* Ge4Se3Sn2Te3 [Cm], (010) surface plane, 18.8 Å film: GGA-PBEsol electron affinity 4.18 eV